Simulation summary

one hydrogen atom on suspended defect-free monolayer 1H-MoS2 by rev-vdW-DF2 on r²SCAN+rVV10 geometries (remark: barely checked against measurements) => binding energy Eb at the lowest-energy site (with respect to the isolated atom, positive for binding) 0.78 eV, E_ads(½ H2) at the deepest site 1.64 eV
Cu (Fm-3m), Co-S pair (Co on Cu's site and S on Cu's site), 108-site supercell, 4.39 Å apart, on lattice sites 4.37 Å apart, sharing 2 host neighbours by PBEsol on rescaled r²SCAN geometries (remark: the same calculation in r2SCAN missed its lab check on indium's pairs in Cu and Ag) => binding energy of the complex (positive if association is favoured) 0.042 eV
Co (Fm-3m, No. 225), Ru_Co-O_i pair, 108-site supercell, 3.97 Å apart, sharing 1 host neighbour, O beside 6 Co, parallel moments by r2SCAN (remark: not checked against measurements; r2SCAN overstates cobalt's moment) => binding energy of the complex (positive if association is favoured) -0.004 eV
Zr adatom on a free-standing 1T-PtSe2 monolayer with a nearest-neighbour Se divacancy across the layer, one vacancy in the top and one in the bottom face by r²SCAN+rVV10 (remark: this method missed its lab check; at its deepest site the atom has taken the place of one Pt, which it pushed off; a lower state that displaces an atom of the sheet isn't counted) => Eb at the lowest-energy site, relative to the free atom (positive = bound) 8.00 eV, ΔE at the most stable site vs. bulk Zr -2.05 eV, most favourable site energy, adatom on the perfect sheet taken as zero -4.40 eV
Ir (Fm-3m), O-S pair (O off-centre on a vacant Ir site and S off-centre on a vacant Ir site), 108-site supercell, 3.86 Å apart, on lattice sites 3.85 Å apart, sharing no host neighbours, O beside 3 Ir, S beside 4 Ir by PBEsol on rescaled r²SCAN geometries (remark: the same calculation in r2SCAN missed its lab check on indium's pairs in Cu and Ag; may include binding to the vacancies beside the guests) => binding energy of the complex (positive if association is favoured) 0.118 eV
Ru (P63/mmc), Cu on one Ru site paired with F displaced from the center of a second, vacant Ru site, 96-site supercell, 3.57 Å apart, on lattice sites 4.27 Å apart, sharing 3 host neighbours, F beside 3 Ru by r2SCAN (remark: this method missed its lab check on indium's pairs in Cu and Ag; may include binding to the vacancy beside F) => binding energy of the complex (positive if association is favoured) 0.031 eV
one Pt atom on free-standing pristine monolayer 1H-WSe2, at 4% biaxial tension by rev-vdW-DF2 on r²SCAN+rVV10 geometries (remark: the same calculation in r2SCAN+rVV10 missed its lab check) => Eb at the lowest-energy site, relative to the free atom (positive = bound) 3.04 eV
CuAl2 (I4/mcm, No. 140), W_Al-O_i pair, θ phase structure, 96-site supercell, 3.59 Å apart, sharing 1 host neighbour, O beside 4 Al by PBEsol on rescaled r²SCAN geometries (remark: not checked against measurements; the interaction reaches far, so further shells and periodic images may matter) => binding energy of the complex (positive if association is favoured) 0.164 eV
Mo (Im-3m, No. 229), substitutional Cl-Cl pair on Mo sites, 108-site supercell, 3.01 Å apart, on lattice sites 3.15 Å apart, sharing no host neighbours by PBEsol on rescaled r²SCAN geometries (remark: the same calculation in r2SCAN missed its lab check on indium's pairs in Cu and Ag) => binding energy of the complex (positive if association is favoured) 0.726 eV
one hafnium atom on free-standing monolayer 1H-MoTe2 with oxygen in place of one tellurium of the upper face by HSE06+rVV10 on r²SCAN+rVV10 geometries (remark: the same calculation in r2SCAN+rVV10 missed its lab check; the atom pulls one of the sheet's from its place) => Eb at the lowest-energy site, relative to the free atom (positive = bound) 6.63 eV, most favourable site energy, adatom on the perfect sheet taken as zero -4.42 eV
Pb single atom + V_S(top) in free-standing 1T-SnS2 monolayer by RPBE on r²SCAN+rVV10 geometries (remark: the same calculation in r2SCAN+rVV10 missed its lab check) => Eb at the lowest-energy site, relative to the free atom (positive = bound) 2.64 eV, relative energy of the permeation transition state (reference: isolated atom) -1.75 eV, most favourable site energy, adatom on the perfect sheet taken as zero -0.80 eV, transition-state energy of through-layer migration, adatom on the pristine layer as reference 0.09 eV
one Cs atom on free-standing monolayer 1H-WS2 with O in place of one S of the upper face by RPBE on r²SCAN+rVV10 geometries (remark: the same calculation in r2SCAN+rVV10 missed its lab check) => Eb at the lowest-energy site, relative to the free atom (positive = bound) 1.25 eV, relative energy of the permeation transition state (reference: isolated atom) 13.62 eV, most favourable site energy, adatom on the perfect sheet taken as zero -0.36 eV, transition-state energy of through-layer migration, adatom on the pristine layer as reference 14.51 eV
free-standing 1H-WS2 monolayer with one top-face S monovacancy and a single F atom on the sheet by r²SCAN+rVV10 (remark: barely checked against measurements) => binding energy Eb at the lowest-energy site (with respect to the isolated atom, positive for binding) 4.16 eV, E_ads(½ F2) at the deepest site -3.31 eV, energy of the most stable site referenced to the pristine-sheet adatom -2.84 eV
NiSi (Pnma), Pt-C pair (Pt on Ni's site and C off-centre on a vacant Ni site), MnP type structure, 96-site supercell, 3.28 Å apart, on lattice sites 2.65 Å apart, sharing 1 host neighbour, C beside 4 Si and 1 Ni by RPBE on rescaled r²SCAN geometries (remark: not checked against measurements; may include binding to the vacancy beside C; the interaction reaches far, so further shells and periodic images may matter) => binding energy of the complex (positive if association is favoured) 0.260 eV
Rh (Fm-3m, No. 225), Ti_Rh-C_i pair, 108-site supercell, 4.27 Å apart, sharing 1 host neighbour, C beside 6 Rh by PBEsol on rescaled r²SCAN geometries (remark: not checked against measurements) => binding energy of the complex (positive if association is favoured) 0.057 eV
isolated Mg atom on substrate-free 1H-MoTe2 single layer with a through-thickness Te divacancy, one Te atom missing from each face at the same lateral site by HSE06+rVV10 on r²SCAN+rVV10 geometries (remark: the same calculation in r2SCAN+rVV10 missed its lab check; at its deepest site the atom has taken the place of one Mo, which it pushed off) => Eb at the lowest-energy site, relative to the free atom (positive = bound) 2.23 eV, most favourable site energy, adatom on the perfect sheet taken as zero -1.85 eV